First-principles data

compound & symmetry & method & ΔH$_f$ [eV per atom] \\
\hline
AlGa3P2Bi2 & C2 & PBEsol+D3(BJ) & -0.10 \\